DFT results

4H-silicon carbide, B at the C position paired with Be at the Si position, 4H polytype, charge 0, spin 1/2, on the hexagonal site of Si and the quasi-cubic site of C, about Cs symmetry, nucleus: Si with 4 C at 1.86 to 1.90 Å, 3.68 Å from the atom with the most spin, mean of 2 alike / HSE (remark: this charge is never the stable one; probably depends on the cell's size; the isotropic part lacks core polarization) / ²⁹Si Fermi contact term 10.9 MHz / anisotropic ²⁹Si hyperfine constant b (A∥ = a + 2b) -0.63 MHz